First-principles data

ScNiAl2 (Cmcm) / DFT (r2SCAN) / ħω_p,a: 4.9 eV / ħω_p,b: 4.0 eV / plasma frequency ωp along c: 3.1 eV
SrAuAl6 (P4/mmm) / DFT (r2SCAN) / plasma frequency ωp: 4.4 eV / root-mean-square Fermi velocity: 0.80 ×10⁶ m/s / ħω_ln: 20 meV / coupling-weighted RMS phonon energy: 27 meV / λ⟨ω²⟩: 220 meV² / λ-weighted median phonon energy: 27 meV
SrPdAs (P63/mmc) / DFT (r2SCAN) / plasma frequency ωp: 4.7 eV / root-mean-square Fermi velocity: 0.57 ×10⁶ m/s / ħω_ln: 11 meV / coupling-weighted RMS phonon energy: 13 meV / λ⟨ω²⟩: 87 meV² / λ-weighted median phonon energy: 10 meV
LaPdCuGe2 (I-4m2) / DFT (r2SCAN) / plasma frequency ωp: 5.4 eV / root-mean-square Fermi velocity: 0.77 ×10⁶ m/s / N(EF) for both spins: 0.36 per eV per atom / electron-phonon coupling strength: 0.39 / transport e-ph coupling strength (λtr): 0.40 / phonon energy at 50% of the integrated transport EPC strength λtr: 12 meV
Sr4GaSi3 (Pmm2) / DFT (r2SCAN) / plasma frequency ωp: 2.2 eV / root-mean-square Fermi velocity: 0.47 ×10⁶ m/s / ħω_ln: 15 meV / coupling-weighted RMS phonon energy: 19 meV / λ⟨ω²⟩: 72 meV² / λ-weighted median phonon energy: 14 meV
Sc4Sn2CN (P-3m1) / DFT (r2SCAN) / plasma frequency ωp: 4.3 eV / root-mean-square Fermi velocity: 0.51 ×10⁶ m/s / N(EF) for both spins: 0.46 per eV per atom / electron-phonon coupling strength: 0.31 / transport e-ph coupling strength (λtr): 0.46 / phonon energy at 50% of the integrated transport EPC strength λtr: 12 meV
Ca2Ni2Rh (Immm) / DFT (r2SCAN) / plasma frequency ωp: 3.5 eV / root-mean-square Fermi velocity: 0.47 ×10⁶ m/s / ħω_ln: 16 meV / coupling-weighted RMS phonon energy: 19 meV / λ⟨ω²⟩: 51 meV² / λ-weighted median phonon energy: 17 meV
LaPtGe (I41md) / PBEsol + SOC / plasma frequency ωp: 2.9 eV / root-mean-square Fermi velocity: 0.35 ×10⁶ m/s / ħω_ln: 8.8 meV / coupling-weighted RMS phonon energy: 11 meV / λ⟨ω²⟩: 100 meV² / λ-weighted median phonon energy: 8.3 meV
CaMgAu5 (I-4m2) / DFT (r2SCAN) / ħω_p,a: 5.3 eV / plasma frequency ωp along c: 5.0 eV
LaAuSb2 (P4/nmm) / DFT (r2SCAN) / plasma frequency ωp: 4.5 eV / root-mean-square Fermi velocity: 0.97 ×10⁶ m/s / N(EF) for both spins: 0.22 per eV per atom / electron-phonon coupling strength: 0.41 / transport e-ph coupling strength (λtr): 0.74 / phonon energy at 50% of the integrated transport EPC strength λtr: 8.9 meV
SrCu2Ga (R-3m) / DFT (r2SCAN) / ħω_p,a: 7.0 eV / plasma frequency ωp along c: 2.4 eV
TaSiAs (P4/nmm) / DFT (r2SCAN) / plasma frequency ωp: 2.8 eV / root-mean-square Fermi velocity: 0.45 ×10⁶ m/s / ħω_ln: 19 meV / coupling-weighted RMS phonon energy: 24 meV / λ⟨ω²⟩: 170 meV² / λ-weighted median phonon energy: 20 meV
YRu2Ge2 (I4/mmm) / DFT (r2SCAN) / plasma frequency ωp: 4.3 eV / root-mean-square Fermi velocity: 0.56 ×10⁶ m/s / N(EF) for both spins: 0.40 per eV per atom / electron-phonon coupling strength: 0.30 / transport e-ph coupling strength (λtr): 0.32 / phonon energy at 50% of the integrated transport EPC strength λtr: 14 meV
HfGeSe (P4/nmm) / PBEsol + SOC / ħω_p,a: 2.9 eV / plasma frequency ωp along c: 1.2 eV
Ta2Nb3Mo2 (R-3m) / DFT (r2SCAN) / plasma frequency ωp: 6.5 eV / root-mean-square Fermi velocity: 0.54 ×10⁶ m/s / ħω_ln: 16 meV / coupling-weighted RMS phonon energy: 19 meV / λ⟨ω²⟩: 250 meV² / λ-weighted median phonon energy: 18 meV
Zr4NiP (P4/mcc) / DFT (r2SCAN) / plasma frequency ωp: 2.7 eV / root-mean-square Fermi velocity: 0.26 ×10⁶ m/s / ħω_ln: 16 meV / coupling-weighted RMS phonon energy: 19 meV / λ⟨ω²⟩: 200 meV² / λ-weighted median phonon energy: 18 meV